DFT results

HSE06 predicts that CsCl-type cobalt aluminide (+3% biaxial strain in the (111) plane, other dimensions held) (remark: without LO-TO splitting) has a highest Γ-point phonon frequency of 335 cm⁻¹.
vdW-DF predicts that ZrSSe (P3m1) has an atomic volume of 26.7 Å^3/atom.
r2SCAN predicts that BaCu2As2 (P4/mmm) has a lowest optical phonon frequency at Γ (imaginary shown as negative) of 80.92 cm⁻¹, a basal-plane ρ_e-ph at room temperature of 24.12 uOhm cm, a c-axis electron-phonon resistivity at room temperature of 32.84 uOhm cm, an electron-phonon mass enhancement parameter λ of 0.457 and a conduction-electron mean free path at room temperature of 6.955 nm.
HSE06 gives trigonal Mg₂ZnSSe₂ (P3m1, trigonal) a theoretical VBM–CBM gap of 3.08 eV.